Simulation summary

compound & system & functional & remark & total magnesium spin population [electrons] & total nitrogen spin population [electrons] & total oxygen spin population [electrons] \\
\hline
MgO & N-vacancy pair (N$_{O}$–V$_{Mg}$), 0 charge state, S = 1/2, symmetry close to Cs & PBEsol on HSE06 geometries & this charge is never the stable one & 0.06 & 0.63 & 0.32 \\